Computed values

| Formula | Symmetry | System | Theory | Result |
|---|---|---|---|---|
| orthorhombic Nb-W compound NbW | Cmme, orthorhombic | (010)-oriented surface, 9.1 Å thick layer | GGA-PBEsol | avg. NN distance rNN 2.720 angstrom; slab thickness d between the centres of the outermost atoms 6.838 angstrom; shortest interatomic distance d_min 2.676 angstrom |
| Ga2S2Se | Cc | (010) surface, 6.6 Å film | GGA-PBEsol | avg. NN distance rNN 2.295 angstrom; slab thickness d between the centres of the outermost atoms 5.531 angstrom; shortest interatomic distance d_min 2.199 angstrom |
| Sn2Sb2Se5 | Cm | (010) surface, 8.9 Å film | GGA-PBE | avg. NN distance rNN 2.744 angstrom; slab thickness d between the centres of the outermost atoms 6.177 angstrom; shortest interatomic distance d_min 2.566 angstrom |
| rhombohedral Sn2CGe | R3m, rhombohedral | (11-20)-oriented surface, 5.8 Å thick layer | GGA-PBEsol | avg. NN distance rNN 2.188 angstrom; slab thickness d between the centres of the outermost atoms 5.034 angstrom; shortest interatomic distance d_min 1.433 angstrom |
| rhombohedral dititanium carbide | R-3m, rhombohedral | (11-20)-oriented surface, 6.2 Å thick layer | GGA-PBE | avg. NN distance rNN 2.045 angstrom; slab thickness d between the centres of the outermost atoms 4.595 angstrom; shortest interatomic distance d_min 2.004 angstrom |
| Ti-Mo compound TiMo | - | film with its surfaces parallel to the (010) planes, slab thickness ca. 12 Å, Miller indices {110} in the underlying cubic lattice, Ta substitution at the outermost Ti positions | GGA-PBE | avg. NN distance rNN 2.680 angstrom; thickness d from the bottommost to the topmost atom 9.423 angstrom; substituent–host nearest-neighbor distance in the film 2.684 angstrom |
| β-tin silicon | I4_1/amd, tetragonal | (001)-oriented surface, 6.6 Å thick layer | GGA-PBEsol | avg. NN distance rNN 2.418 angstrom; slab thickness d between the centres of the outermost atoms 5.389 angstrom; shortest interatomic distance d_min 2.383 angstrom |
| hcp Co | P63/mmc | (0001) surface, 4.0 Å film | GGA-PBEsol | avg. NN distance rNN 2.361 angstrom; slab thickness d between the centres of the outermost atoms 1.886 angstrom; shortest interatomic distance d_min 2.361 angstrom |